Q: What does HSE06@PBE give for WZn4O7 in F-43m, no. 216 (biaxial ε_∥ = -1%, (111) plane)?
A: The calculated bandgap energy is 4.70 eV.

Task: estimate the r2SCANh result for ordered Hg0.5Cd0.5Se0.5Te0.5 in P2221, no. 17.
Answer: calculated bandgap energy 0.62 eV